Se (space group Cmme), under 6 GPa by optB88-vdW => calculated E<sub>gap</sub> 0.0 eV [experiment: Se (hexagonal tellurium structure) at ambient pressure: band gap = 1.8 eV (298 K)]
Tl<sub>2</sub>Sc<sub>2</sub>As<sub>2</sub>O (space group I4/mmm) by rev-vdW-DF2 => calculated E<sub>gap</sub> 0.0 eV
In<sub>5</sub>NPSb<sub>3</sub> (space group Cm) by r2SCANh (remark: doubtful) => calculated E<sub>gap</sub> 0.2 eV
Nb<sub>4</sub>WCr<sub>3</sub>N<sub>4</sub> (space group Amm2), uniaxial strain ε = -0.5% along [100] by HSE12 => near-Fermi-level density of states (DOS, window half-width ≈ 0.4 eV) 0.255 states/eV per atom